Calculations on Be on Si's site next to Sc on Si's site in 4H-SiC in P63mc (4H polytype, charge 0, spin 1/2, on the quasi-cubic site of Si and the quasi-cubic site of Si, about C1 symmetry, nucleus: C with 1 C at 1.50 Å, 1 Be at 1.89 Å, 2 Si at 1.95 Å and 1 Sc at 2.40 Å, 1.5 Å from the atom with the most spin) with HSE06 hybrid DFT yield a ¹³C isotropic hyperfine parameter a$_{iso}$ of 26.2 MHz, a dipolar part of the ¹³C hyperfine interaction, (A∥ − A$_{iso}$)/2 of 23.2 MHz, a site spin magnetisation (Voronoi-cell integration) of 0.237 electrons, a s-orbital spin population in the atom's PAW sphere of 0.008 electrons and a site-projected net spin of p character (PAW sphere) of 0.121 electrons.